First-principles data

amorphous oxide of In and Zn in the atomic ratio 1:2, O atom (bonded to 2 In and 2 Zn at 1.97 to 2.34 Å), no defects, quench #7
functional: LAK on r²SCAN geometries
remark: such values missed their lab check; a learned potential made the glass; the sign means little, as η is near 1
¹⁷O quadrupolar coupling constant C_Q: 2.04 MHz

amorphous oxide of In and Ga in the atomic ratio 3:1, O atom (bonded to 3 Ga; 3.08 Å from the defect) at an O vacancy (charge 0; the missing O was bonded to 3 In and 1 Ga; nearest metals In at 1.7 Å, In at 2.0 Å, Ga at 2.4 Å, In at 2.7 Å and In at 3.6 Å)
functional: r²SCAN
remark: such values missed their lab check; a learned potential made the glass
¹⁷O quadrupolar coupling constant C_Q: 4.91 MHz
electric field gradient asymmetry parameter: 0.12

amorphous InGaZnO4, O atom (bonded to 2 Ga and 1 Zn; 3.54 Å from the defect) at an O vacancy (charge +2; the missing O was bonded to 3 In; nearest metals In at 2.1 Å, In at 2.2 Å, In at 2.4 Å, Ga at 3.2 Å and In at 3.3 Å)
functional: HSE06 on r²SCAN geometries
remark: such values missed their lab check; a learned potential made the glass
¹⁷O quadrupolar coupling constant C_Q: 5.95 MHz

amorphous oxide of In and Ga in the atomic ratio 1:2, O atom (bonded to 1 In and 2 Ga; 2.26 Å from the defect) at interstitial H (charge -1; as a hydroxyl; nearest metals Ga at 2.4 Å, In at 2.8 Å, Ga at 2.9 Å, Ga at 3.1 Å and Ga at 3.4 Å)
functional: HSE06 on r²SCAN geometries
remark: such values missed their lab check; a learned potential made the glass; metals trap two of the electrons, and in HSE06 such forms are almost never as stable as charge +1
¹⁷O quadrupolar coupling constant C_Q: 5.44 MHz

amorphous 2:1:3 indium-gallium-zinc oxide, O atom (bonded to 1 In, 1 Ga and 2 Zn; 2.36 Å from the defect) at an O vacancy holding two H (charge +2; as one H on metal and a hydroxyl; the missing O was bonded to 3 In and 1 Zn; nearest metals In at 2.1 Å, In at 2.1 Å, Zn at 2.5 Å, In at 2.6 Å and Zn at 3.2 Å)
functional: HSE06 on r²SCAN geometries
remark: such values missed their lab check; a learned potential made the glass
¹⁷O quadrupolar coupling constant C_Q: 2.45 MHz

amorphous 3:2:1 indium-gallium-zinc oxide, O atom (bonded to 1 In, 1 Ga and 1 Zn; 2.31 Å from the defect) at an O vacancy holding two H (charge +2; as one H on metal and a hydroxyl; the missing O was bonded to 2 In and 1 Ga; nearest metals In at 2.0 Å, In at 2.1 Å, Ga at 2.8 Å, Ga at 3.0 Å and Ga at 3.4 Å)
functional: HSE06 on r²SCAN geometries
remark: such values missed their lab check; a learned potential made the glass; the sign means little, as η is near 1
¹⁷O quadrupolar coupling constant C_Q: -5.22 MHz

amorphous 1:3:6 indium-gallium-zinc oxide, O atom (bonded to 4 Zn; 3.44 Å from the defect) at an O vacancy (charge 0; the missing O was bonded to 1 Ga and 3 Zn; nearest metals Ga at 1.6 Å, Zn at 1.7 Å, Zn at 1.8 Å, Zn at 2.7 Å and Zn at 3.0 Å)
functional: r²SCAN
remark: such values missed their lab check; a learned potential made the glass
¹⁷O quadrupolar coupling constant C_Q: -1.36 MHz
electric field gradient asymmetry parameter: 0.54

amorphous oxide of In and Zn in the atomic ratio 1:3, O atom (bonded to 3 In and 1 Zn; 3.31 Å from the defect) at an O vacancy with one H 2.5 Å away (charge -1; as H on metal; the missing O was bonded to 1 In and 3 Zn; the metals nearest to the vacant site are Zn at 1.5 Å, Zn at 1.7 Å, In at 2.1 Å, Zn at 2.1 Å and Zn at 3.1 Å)
functional: HSE06 on r²SCAN geometries
remark: such values missed their lab check; a learned potential made the glass; it may ionize in a larger cell; metals trap two of the electrons, and in HSE06 such forms are almost never as stable as charge +1
¹⁷O quadrupolar coupling constant C_Q: -1.68 MHz

amorphous oxide of In and Zn in the atomic ratio 2:1, O atom (bonded to 4 In; 2.80 Å from the defect) at an O vacancy holding one H (charge +1; as H on metal; the missing O was bonded to 3 In; nearest metals In at 1.7 Å, In at 2.0 Å, In at 3.3 Å, Zn at 3.5 Å and In at 3.6 Å)
functional: r²SCAN
remark: such values missed their lab check; a learned potential made the glass; includes a lasting rearrangement of the glass
¹⁷O quadrupolar coupling constant C_Q: 2.31 MHz
electric field gradient asymmetry parameter: 0.22

amorphous 3:1:2 indium-gallium-zinc oxide, O atom (bonded to 4 In; 3.10 Å from the defect) at an O vacancy with one H 3.3 Å away (charge -1; as H on metal; the missing O was bonded to 3 In and 1 Zn; the metals nearest to the vacant site are In at 1.7 Å, In at 2.1 Å, In at 2.5 Å, In at 2.7 Å and Zn at 3.7 Å)
functional: LAK on r²SCAN geometries
remark: such values missed their lab check; a learned potential made the glass; it may ionize in a larger cell; metals trap two of the electrons, and in HSE06 such forms are almost never as stable as charge +1
¹⁷O quadrupolar coupling constant C_Q: -1.43 MHz

amorphous In-Ga-Zn oxide (In:Ga:Zn = 1:3:2), O atom (bonded to 1 In and 2 Ga; 3.65 Å from the defect) at an O vacancy with one H 3.6 Å away (charge -1; as H on metal; the missing O was bonded to 1 Ga and 3 Zn; the metals nearest to the vacant site are Zn at 1.2 Å, Ga at 1.6 Å, Zn at 2.4 Å, Ga at 3.0 Å and Ga at 3.5 Å)
functional: HSE06 on r²SCAN geometries
remark: such values missed their lab check; a learned potential made the glass; metals trap two of the electrons, and in HSE06 such forms are almost never as stable as charge +1
¹⁷O quadrupolar coupling constant C_Q: 5.87 MHz

amorphous 2:3:1 indium-gallium-zinc oxide, O atom (bonded to 2 In and 1 Ga; 3.86 Å from the defect) at an O vacancy holding two H (charge 0; as two H on metals; the missing O was bonded to 1 In and 2 Ga; nearest metals Ga at 1.8 Å, In at 2.2 Å, Ga at 2.4 Å, Ga at 3.4 Å and Ga at 3.8 Å)
functional: HSE06 on r²SCAN geometries
remark: such values missed their lab check; a learned potential made the glass
¹⁷O quadrupolar coupling constant C_Q: 5.13 MHz

amorphous oxide of Ga and Zn in the atomic ratio 1:2, O atom (bonded to 1 Ga and 3 Zn; 2.46 Å from the defect) at an O vacancy holding two H (charge +2; as one H on metal and a hydroxyl; the missing O was bonded to 2 Ga and 1 Zn; nearest metals Ga at 1.9 Å, Ga at 1.9 Å, Ga at 2.9 Å, Zn at 3.0 Å and Zn at 3.3 Å)
functional: r²SCAN
remark: such values missed their lab check; a learned potential made the glass
¹⁷O quadrupolar coupling constant C_Q: 3.00 MHz
electric field gradient asymmetry parameter: 0.88

amorphous In-Zn oxide (In:Zn = 1:5), O atom (bonded to 1 In and 3 Zn; to 2 In and 2 Zn without the defect; 3.63 Å from the defect) at interstitial H (charge -1; as H on metal; nearest metals Zn at 1.7 Å, In at 1.9 Å, Zn at 2.7 Å, Zn at 2.8 Å and Zn at 3.0 Å)
functional: HSE06 on r²SCAN geometries
remark: such values missed their lab check; a learned potential made the glass; usually not the lowest form at this charge; includes a lasting rearrangement of the glass
¹⁷O quadrupolar coupling constant C_Q: 2.33 MHz

amorphous oxide of In and Zn in the atomic ratio 1:1, O atom (bonded to 3 In; to 3 In and 1 Zn without the defect; 2.60 Å from the defect) at an O vacancy holding one H (charge -1; as H on metal; the missing O was bonded to 1 In and 2 Zn; nearest metals Zn at 1.8 Å, In at 2.4 Å, Zn at 2.4 Å, In at 3.4 Å and Zn at 3.7 Å)
functional: HSE06 on r²SCAN geometries
remark: such values missed their lab check; a learned potential made the glass; it may ionize in a larger cell; metals trap two of the electrons, and in HSE06 such forms are almost never as stable as charge +1
¹⁷O quadrupolar coupling constant C_Q: 5.96 MHz

amorphous oxide of Ga and Zn in the atomic ratio 2:1, O atom (bonded to 2 Ga and 1 Zn; 3.05 Å from the defect) at an O vacancy (charge 0; the missing O was bonded to 3 Ga; nearest metals Ga at 1.4 Å, Ga at 1.6 Å, Ga at 2.0 Å, Zn at 3.4 Å and Ga at 3.5 Å)
functional: LAK on r²SCAN geometries
remark: such values missed their lab check; a learned potential made the glass
¹⁷O quadrupolar coupling constant C_Q: 5.11 MHz

amorphous In2O3, O atom (bonded to 3 In; 3.03 Å from the defect) at interstitial H (charge -1; as H on metal; nearest metals In at 1.9 Å, In at 2.0 Å, In at 2.8 Å, In at 3.0 Å and In at 3.3 Å)
functional: LAK on r²SCAN geometries
remark: such values missed their lab check; a learned potential made the glass; usually not the lowest form at this charge
¹⁷O quadrupolar coupling constant C_Q: 4.94 MHz

amorphous In-Ga-Zn oxide (In:Ga:Zn = 1:2:1), O atom (bonded to 2 In and 2 Zn; 3.95 Å from the defect) at an O vacancy (charge 0; the missing O was bonded to 1 In and 3 Ga; nearest metals Ga at 1.4 Å, In at 2.0 Å, Ga at 2.3 Å, Ga at 2.6 Å and Ga at 3.5 Å)
functional: HSE06 on r²SCAN geometries
remark: such values missed their lab check; a learned potential made the glass
¹⁷O quadrupolar coupling constant C_Q: -2.11 MHz

amorphous In-Zn oxide (In:Zn = 5:1), O atom (bonded to 4 In; 3.23 Å from the defect) at an O vacancy (charge +2; the missing O was bonded to 2 In and 1 Zn; nearest metals Zn at 2.3 Å, In at 2.3 Å, In at 2.5 Å, Zn at 3.0 Å and Zn at 3.1 Å)
functional: HSE06 on r²SCAN geometries
remark: such values missed their lab check; a learned potential made the glass
¹⁷O quadrupolar coupling constant C_Q: -2.52 MHz

amorphous 4:1:1 indium-gallium-zinc oxide, O atom (neighbours In at 2.03 Å (which has 4 O), Zn at 2.07 Å (5 O), In at 2.08 Å (5 O); 2.81 Å from the defect) at an O vacancy (charge 0; the missing O was bonded to 4 In; nearest metals In at 2.0 Å, In at 2.1 Å, In at 2.5 Å, In at 2.7 Å and Ga at 3.4 Å)
functional: HSE06 on r²SCAN geometries
remark: such values missed their lab check; a learned potential made the glass
¹⁷O quadrupolar coupling constant C_Q: 6.22 MHz
electric field gradient asymmetry parameter: 0.50

amorphous oxide of In and Ga in the atomic ratio 2:1, O atom (neighbours Ga at 1.82 Å (which has 5 O), In at 2.09 Å (5 O), In at 2.31 Å (6 O); 2.55 Å from the defect) at interstitial H (charge -1; as H on metal; nearest metals Ga at 1.7 Å, In at 1.9 Å, Ga at 3.0 Å, In at 3.2 Å and In at 3.4 Å)
functional: r²SCAN
remark: such values missed their lab check; a learned potential made the glass; the structure isn't a minimum in HSE06; usually not the lowest form at this charge
¹⁷O quadrupolar coupling constant C_Q: 5.24 MHz
electric field gradient asymmetry parameter: 0.33

amorphous 2:1:1 indium-gallium-zinc oxide, O atom (bonded to 2 In, 1 Ga and 1 Zn; 3.32 Å from the defect) at an O vacancy holding one H (charge -1; as H on metal; the missing O was bonded to 1 In, 1 Ga and 1 Zn; nearest metals Zn at 1.5 Å, Ga at 1.8 Å, In at 2.0 Å, Ga at 2.7 Å and Zn at 3.5 Å)
functional: LAK on r²SCAN geometries
remark: such values missed their lab check; a learned potential made the glass; the structure isn't a minimum in HSE06; it may ionize in a larger cell; metals trap two of the electrons, and in HSE06 such forms are almost never as stable as charge +1
¹⁷O quadrupolar coupling constant C_Q: 2.76 MHz

amorphous In-Ga-Zn oxide (In:Ga:Zn = 1:4:1), O atom (bonded to 2 Ga and 1 Zn; 2.93 Å from the defect) at an O vacancy holding two H (charge +2; as one H on metal and a hydroxyl; the missing O was bonded to 3 Ga; nearest metals Ga at 1.5 Å, Zn at 2.9 Å, Ga at 3.0 Å, Ga at 3.0 Å and Ga at 3.0 Å)
functional: r²SCAN
remark: such values missed their lab check; a learned potential made the glass; includes a lasting rearrangement of the glass
¹⁷O quadrupolar coupling constant C_Q: 4.84 MHz
electric field gradient asymmetry parameter: 0.36

amorphous oxide of Ga and Zn in the atomic ratio 1:5, O atom (bonded to 1 Ga and 2 Zn; 2.61 Å from the defect) at an O vacancy holding one H (charge -1; as H on metal; the missing O was bonded to 1 Ga and 3 Zn; nearest metals Ga at 1.7 Å, Zn at 1.8 Å, Zn at 2.3 Å, Zn at 2.6 Å and Zn at 3.1 Å)
functional: HSE06 on r²SCAN geometries
remark: such values missed their lab check; a learned potential made the glass; it may ionize in a larger cell; metals trap two of the electrons, and in HSE06 such forms are almost never as stable as charge +1; the sign means little, as η is near 1
¹⁷O quadrupolar coupling constant C_Q: 4.77 MHz